Calculated properties

[optB88-vdW//rev-vdW-DF2] SiCl₃N(CH₃)₂(ads) → SiCl₂N(CH₃)₂(ads) + Cl(ads) on Si-terminated IrSi(011) (axes b < a < c) (remark: not checked against measurements): reaction energy (each species adsorbed separately) = -1.82 eV
[RPBE//rev-vdW-DF2] reaction Nb(CH3O)5(g) + 8 SiH2I2(g) → NbSi2(s) + 5 SiI3OCH3(g) + SiH3I(g) + 13/2 H2(g) (remark: this method missed its lab check, putting depositions too far uphill): electronic reaction energy = -1.97 eV, reaction free energy with each gas at 1 bar (200 °C) = -3.42 eV, reaction free energy with each gas at 1 bar (300 °C) = -3.69 eV, reaction free energy with each gas at 1 bar (400 °C) = -3.98 eV
[scalar-relativistic Hartree-Fock] two-atom system of uncharged Br and Lu in free space, lowest-energy spin-unrestricted solution found (remark: unlike r2SCAN's): net number of unpaired spins (1 Å apart) = 4, net number of unpaired spins (1.1 Å apart) = 4
[r²SCAN+rVV10] W(CO)6 adsorbed on Si(100)-(2×1), with one NH2 and one H on each dimer, and every NH2 on the same side of the row, coverage 0.85 per nm², intact: net Bader charge on the adsorbate = -0.07 e, vacuum level shift on adsorption = 0.04 eV
[ωB97M-V//r²SCAN+rVV10] glassy AlF₃, ligand transfer F* + SiHCl(CH3)2 → Cl* + SiHF(CH3)2, which hands Cl to a top Al atom (originally bonded to 5 F), simulation cell with a 1.39 nm² cross-section parallel to the surface (remark: not checked against measurements; one site of one small amorphous model): adsorption energy before reaction (negative if bound) = -1.15 eV, reaction energy (from the separated reactants to the separated products) = -0.08 eV, reaction energy (from the separated reactants to the adsorbed products, before desorption) = -0.56 eV, desorption energy of the gaseous product = 0.48 eV
[rev-vdW-DF2 with spin-orbit coupling] WSe₂ (5 ML, AbA BcB AbA CaC AcA stacking), stacking written from the bottom layer up, anion sites capitalized (remark: not checked against measurements): valence band maximum relative to the vacuum above (at Γ) = -4.970 eV, share of the valence band maximum on layer 1 from the bottom = 11 %, share of the valence band maximum on layer 2 from the bottom = 44 %, share of the valence band maximum on layer 3 from the bottom = 34 %, share of the valence band maximum on layer 4 from the bottom = 10 %, share of the valence band maximum on layer 5 from the bottom = 1 %
[RPBE] Co (space group Fm-3m), B trapped at a vacancy, ferromagnetic, B next to 12 Co: shortest B-Co distance = 2.45 Å, distance of B from the nearest ideal Co site (a vacated one) = 0.00 Å
[transition-state theory on HSE06-D3(BJ)//r²SCAN+rVV10] a-Al₂O₃ with an OH site density of 7.2 sites/nm², reaction C2H3O2* + H* → AcOH at a full inhibitor layer of acetic acid (bound by AcOH + OH* → C2H3O2* + H2O; 5.4 per nm²), cell footprint 1.11 nm² (remark: r2SCAN+rVV10 missed its lab check on layers' densities and losses; an unconfirmed saddle; one patch of a glass that a learned potential made; the slab has a lower form; with estimated vibrations): Arrhenius activation energy of the forward reaction (250 °C) = 1.82 eV, log10 of the rate constant of the forward reaction in s⁻¹ (250 °C) = -4.1, log10 of the reverse rate constant in s⁻¹ (250 °C) = 8.9